Computed values

We ran rev-vdW-DF2 on CpH adsorbed on Al-terminated γ-TiAl(110) (remark: this method missed its lab check on binding energies) and found that its harmonic-oscillator adsorption free energy at 10 Pa, 200 °C is 0.61 eV, its harmonic-oscillator adsorption free energy at 10 Pa, 300 °C is 0.86 eV and its harmonic-oscillator adsorption free energy at 10 Pa, 400 °C is 1.12 eV.
When NH3 adsorbed on Rh(111) is calculated with optB88-vdW//rev-vdW-DF2 (remark: the same calculation in rev-vdW-DF2 missed its lab check on binding energies), the harmonic-oscillator adsorption free energy at 10 Pa, 200 °C is 0.01 eV, the harmonic-oscillator adsorption free energy at 10 Pa, 300 °C is 0.22 eV and the harmonic-oscillator adsorption free energy at 10 Pa, 400 °C is 0.44 eV.
We ran rev-vdW-DF2 on cyclo[C(CH2CH3)CH2CH2CH2CH] adsorbed on Ni-terminated δ-Ni2Si(100) (axes b < a < c) (remark: this method missed its lab check on binding energies) and found that its harmonic-oscillator adsorption free energy at 10 Pa, 200 °C is -0.25 eV, its harmonic-oscillator adsorption free energy at 10 Pa, 300 °C is 0.04 eV and its harmonic-oscillator adsorption free energy at 10 Pa, 400 °C is 0.32 eV.
We ran rev-vdW-DF2 on Ru(chd)(CO)3 adsorbed on Ru/Si-terminated CsCl-type RuSi(110) (chd: 1,3-cyclohexadiene) (remark: this method missed its lab check on binding energies) and found that its harmonic-oscillator adsorption free energy at 10 Pa, 200 °C is 0.70 eV, its harmonic-oscillator adsorption free energy at 10 Pa, 300 °C is 0.98 eV and its harmonic-oscillator adsorption free energy at 10 Pa, 400 °C is 1.25 eV.
When Si2H6 adsorbed on Si-terminated hexagonal MoSi2(10-11) is calculated with optB88-vdW//rev-vdW-DF2 (remark: the same calculation in rev-vdW-DF2 missed its lab check on binding energies), the harmonic-oscillator adsorption free energy at 10 Pa, 200 °C is 0.60 eV, the harmonic-oscillator adsorption free energy at 10 Pa, 300 °C is 0.81 eV and the harmonic-oscillator adsorption free energy at 10 Pa, 400 °C is 1.01 eV.
When C<sub>2</sub>H<sub>6</sub> on Mo(110) is calculated with r2SCAN+rVV10//rev-vdW-DF2 (remark: the same calculation in rev-vdW-DF2 missed its lab check on binding energies), the harmonic-oscillator adsorption free energy at 10 Pa, 200 °C is 0.63 eV, the harmonic-oscillator adsorption free energy at 10 Pa, 300 °C is 0.83 eV and the harmonic-oscillator adsorption free energy at 10 Pa, 400 °C is 1.01 eV.
When SiH<sub>2</sub>(CH<sub>3</sub>)<sub>2</sub> on Cu(111) is calculated with r2SCAN+rVV10//rev-vdW-DF2 (remark: the same calculation in rev-vdW-DF2 missed its lab check on binding energies), the harmonic-oscillator adsorption free energy at 10 Pa, 200 °C is 0.29 eV, the harmonic-oscillator adsorption free energy at 10 Pa, 300 °C is 0.52 eV and the harmonic-oscillator adsorption free energy at 10 Pa, 400 °C is 0.75 eV.
We ran r2SCAN+rVV10//rev-vdW-DF2 on NO* on Si-terminated PtSi(011) (setting with b < a < c) (remark: the same calculation in rev-vdW-DF2 missed its lab check on binding energies) and found that its harmonic-oscillator adsorption free energy at 10 Pa, 200 °C is -0.26 eV, its harmonic-oscillator adsorption free energy at 10 Pa, 300 °C is 0.00 eV and its harmonic-oscillator adsorption free energy at 10 Pa, 400 °C is 0.25 eV.
We ran r2SCAN+rVV10//rev-vdW-DF2 on surface-bound MoOCl<sub>2</sub> on silicon-terminated Mo<sub>3</sub>Si(110) (remark: the same calculation in rev-vdW-DF2 missed its lab check on binding energies; some starts fell apart, so it may be short-lived) and found that its harmonic-oscillator adsorption free energy at 10 Pa, 200 °C is -2.28 eV, its harmonic-oscillator adsorption free energy at 10 Pa, 300 °C is -1.98 eV and its harmonic-oscillator adsorption free energy at 10 Pa, 400 °C is -1.68 eV.
When WO<sub>2</sub>Cl on W(110) is calculated with r2SCAN+rVV10//rev-vdW-DF2 (remark: the same calculation in rev-vdW-DF2 missed its lab check on binding energies), the harmonic-oscillator adsorption free energy at 10 Pa, 200 °C is -4.31 eV, the harmonic-oscillator adsorption free energy at 10 Pa, 300 °C is -4.01 eV and the harmonic-oscillator adsorption free energy at 10 Pa, 400 °C is -3.72 eV.
When CH3 adsorbed on Al/Co-terminated CoAl(110) is calculated with optB88-vdW//rev-vdW-DF2 (remark: the same calculation in rev-vdW-DF2 missed its lab check on binding energies), the harmonic-oscillator adsorption free energy at 10 Pa, 200 °C is -0.95 eV, the harmonic-oscillator adsorption free energy at 10 Pa, 300 °C is -0.71 eV and the harmonic-oscillator adsorption free energy at 10 Pa, 400 °C is -0.46 eV.
We ran rev-vdW-DF2 on RuOF<sub>2</sub> on Ru(0001) (remark: this method missed its lab check on binding energies; some starts fell apart, so it may be short-lived) and found that its harmonic-oscillator adsorption free energy at 10 Pa, 200 °C is -2.84 eV, its harmonic-oscillator adsorption free energy at 10 Pa, 300 °C is -2.56 eV and its harmonic-oscillator adsorption free energy at 10 Pa, 400 °C is -2.28 eV.